Simulation summary

The reaction Si-N + HCl → Si-Cl + H-N of one molecule with one Si-N bond in non-crystalline Si4O5N2 (saddle point for a typical Si–N bond (1.73 Å), Si coordinated by 2 O and 2 N, leaving N coordinated by 3 Si, angles to the bond 107° and 129°) was studied in r2SCAN+rVV10 (remark: a learned potential made the glass; the attacked bond doesn't fully break), where its Bader atomic charge Q of the attacked silicon centre equals 3.17 e, its net atomic charge of the leaving N from Bader analysis equals -2.14 e, its QTAIM charge of the molecule's Cl atom equals -0.66 e and its q_Bader(transferred H) equals 0.47 e.
Ca_i diffusion in ZB gallium arsenide (path: the lowest for long-range travel, charge +2) was studied in r²SCAN (remark: this method missed its lab check), where its migration barrier at a hydrostatic volumetric strain of -1.5% equals 1.539 eV, its migration barrier at a hydrostatic volumetric strain of +1.5% equals 1.441 eV, its migration energy at -2% biaxial strain in the (001) plane for the most favorable orientation equals 1.553 eV, its migration energy at +2% biaxial strain in the (001) plane for the most favorable orientation equals 1.405 eV, its Em under [110] uniaxial stress at -1% strain (most favourable orientation) equals 1.459 eV and its Em under [110] uniaxial stress at +1% strain (most favourable orientation) equals 1.424 eV.
Tin substituting for ruthenium in Ru2Al3 in I4/mmm, tetragonal was studied in PBEsol on r2SCAN geometries (remark: not checked against measurements), where its heat of solution of tin (references: bulk Sn and bulk Ru) equals 2.55 eV.
Within G0W0@ωB97X-D3(BJ)//ωB97X-D3(BJ), gaseous Ge(hmds)(OH) (name: (bis(trimethylsilyl)amido)(hydroxo)germanium) (remark: not checked against measurements) is found to have an electron binding energy of occupied level 20, numbered downward from the highest with degenerate levels taken together of 21.8 eV, an electron binding energy of occupied level 21, numbered downward from the highest with degenerate levels taken together of 22.7 eV, an electron binding energy of occupied level 22, numbered downward from the highest with degenerate levels taken together of 24.9 eV and an electron binding energy of occupied level 23, numbered downward from the highest with degenerate levels taken together of 30.2 eV.
Within harmonic transition-state theory on r2SCAN+rVV10//rev-vdW-DF2, the reaction cyclo[C(CH2CH3)(SiH3)CHCHCHCH]* → (EtCp)* + SiH3* on Ni/Si-terminated NiSi(010) (axes b < a < c) (remark: the same calculation in rev-vdW-DF2 missed its lab check on barriers; a pose with a barely broken bond is lower) is found to have a log10 of the reverse rate constant in s⁻¹ at 300 °C, per site at unit coverages of -1.5.
hydrogen interstitial in low-density a-InGaZnO4 with a density of 5.24 g cm⁻³ (average of all samples) was studied in HISS + transition-state theory with r2SCAN prefactors (remark: a learned potential made the glass; the activation energy is too high, to judge by measurements), where its base-10 logarithm of the defect diffusivity in cm²/s at 100 °C, Fermi energy at the conduction band edge, with trapping at charge -1 equals -21.2, its base-10 logarithm of the defect diffusivity in cm²/s at 200 °C, Fermi energy at the conduction band edge, with trapping at charge -1 equals -17.0 and its base-10 logarithm of the defect diffusivity in cm²/s at 300 °C, Fermi energy at the conduction band edge, with trapping at charge -1 equals -14.3.
Within HSE, zirconium substituting for aluminum paired with lanthanum substituting for aluminum in corundum (alumina) (charge -1, spin 1, about C1 symmetry, nucleus: La with 8 O at 2.16 to 3.06 Å, part of the defect, 2.79 Å from the atom with the most spin) (remark: hardly checked against measurements for such a metal; the orbital term is left out, and may be large; the isotropic part lacks core polarization) is found to have an A_iso(¹³⁹La) of 46.1 MHz and an anisotropic HF constant b of ¹³⁹La (defined by A∥ = a + 2b) of 12.9 MHz.
Within r²SCAN, an O atom (bonded to 3 Ga; 1.62 Å from the defect) at an O vacancy holding two H (charge +2; as one H on metal and a hydroxyl; the missing O was bonded to 2 In and 1 Ga; nearest metals Ga at 1.9 Å, In at 2.3 Å, In at 2.4 Å, In at 3.4 Å and Ga at 3.5 Å) in amorphous indium gallium oxide with an atomic In:Ga ratio of 1:2 (remark: not checked against measurements; a learned potential made the glass; includes a lasting rearrangement of the glass; without the cell's charged background, about 0.2 eV higher per unit of positive charge; with the core hole its sign may differ) is found to have an O 1s XPS binding energy shift (initial-state approximation) referenced to the mean of all O sites in the defect-free film of 0.41 eV and an O 1s binding energy shift without final-state effects, relative to the same atom in the absence of the defect of 0.16 eV.
An O atom (bonded to 1 In, 1 Ga and 2 Zn at 1.86 to 2.29 Å) in amorphous multicomponent oxide with In, Ga and Zn cations in a mole ratio of 2:3:1 (melt-quench model no. 5, without defects) was studied in r²SCAN (remark: such values missed their lab check; a learned potential made the glass), where its electric quadrupole coupling constant C_Q of the O-17 nucleus equals 1.98 MHz and its asymmetry parameter of the nuclear quadrupole interaction equals 0.83.
Within HSE, interstitial nitrogen paired with titanium substituting for silicon in 4H-silicon carbide (4H polytype, charge 0, spin 1/2, on the quasi-cubic site of Si, about Cs symmetry, nucleus: Ti with 1 N at 1.92 Å and 4 C at 2.01 to 2.06 Å, part of the defect, 1.92 Å from the atom with the most spin) is found to have a site spin magnetisation (Voronoi-cell integration) of -0.015 electrons, a s-orbital spin population in the atom's PAW sphere of -0.001 electrons, a l = 1 component of the spin population in the atom's PAW sphere of -0.001 electrons and a d-orbital spin population in the atom's PAW sphere of -0.015 electrons.
Within HSE06 on r2SCAN geometries, an O atom (bonded to 3 Ga at 1.87 to 1.96 Å) in amorphous indium gallium oxide with an atomic In:Ga ratio of 1:5 (melt-quench model no. 7, without defects) (remark: such values missed their lab check; a learned potential made the glass; the sign means little, as η is near 1) is found to have an electric quadrupole coupling constant C_Q of the O-17 nucleus of 4.59 MHz.
One impact of a neutral 25 eV Ar atom on chlorinated monoclinic HfO2(-111) bearing 2.3 terminal Cl/nm² and 6.9 μ-Cl/nm² (0° incidence, aimed 0.1 Å from the midpoint of the widest opening between the uppermost atoms, line of flight 0.14 Å from an O atom lying 0.6 Å beneath the top and 1.89 Å from a Hf atom lying 0.1 Å beneath the top, T_slab = 0 K, depths below the topmost host atom (negative above)) was studied in r2SCAN molecular dynamics (remark: one trajectory, not a mean), where its distance from the projectile to the nearest atom at 1.2 fs equals 3.69 Å, its distance from the projectile to the nearest atom at 7.1 fs equals 3.25 Å, its distance from the projectile to the nearest atom at 13 fs equals 2.90 Å, its distance from the projectile to the nearest atom at 19.1 fs equals 2.60 Å, its distance from the projectile to the nearest atom at 25.4 fs equals 2.36 Å and its distance from the projectile to the nearest atom at 32.1 fs equals 2.23 Å.
The 19 O atoms (those within 4 Å of the defect) at an O vacancy holding two H (charge 0; as two H on metals; the missing O was bonded to 1 In and 3 Zn; nearest metals In at 2.0 Å, Zn at 2.1 Å, Zn at 2.1 Å, Zn at 2.3 Å and In at 3.3 Å) in amorphous indium zinc oxide with an atomic In:Zn ratio of 1:3 was studied in r²SCAN (remark: not checked against measurements; a learned potential made the glass), where its average initial-state O 1s core-level binding energy shift relative to the same atoms in the defect-free structure equals -0.02 eV.
Within GGA-PBEsol, randomly placed Zn atoms on W sites in W in Im-3m (6.0 per 100 lattice sites) is found to have an electronic density of states at the Fermi energy, N(EF) of 0.46 states/(eV atom).
An isolated [110] wire in vacuum, 1.57 nm in diameter, of tantalum phosphide (TaP) in I41md, tetragonal (58 atoms per unit cell, composition Ta29P29, T = 300 K, transport along the wire axis) was studied in r²SCAN (remark: not checked against measurements; partly reconstructed from the ideal cut; magnetic here, unlike the bulk, perhaps spuriously; another spin state competes), where its ballistic conductance equals 4.83 G₀, its specific ballistic conductance Gb/A equals 0.193 ×10¹⁵ S/m², its ballistic conductance per unit area relative to bulk equals 3.57, its electrical conductivity normalized to the bulk value for the same constant relaxation time equals 1.34 and its majority-spin ballistic conductance fraction G_maj/(G_maj + G_min) equals 49 %.
Within r²SCAN, a free-standing 1.76 nm thick (101) film of Ta2Si in I4/mcm (27 atomic layers, both faces Ta-terminated and cut 0.34 Å above the next Si layer, 300 K, current along [1-1-1], by projection on atomic spheres) is found to have a layer-resolved ballistic conductance fraction (layer 1 from the top, Ta plane) of 7.3 %, a layer-resolved ballistic conductance fraction (layer 2 from the top, Si plane) of 0.9 %, a layer-resolved ballistic conductance fraction (layer 3 from the top, Ta plane) of 7.0 %, a layer-resolved ballistic conductance fraction (layer 4 from the top, Ta plane) of 3.9 %, a layer-resolved ballistic conductance fraction (layer 5 from the top, Si plane) of 0.3 % and a layer-resolved ballistic conductance fraction (layer 6 from the top, Ta plane) of 5.4 %.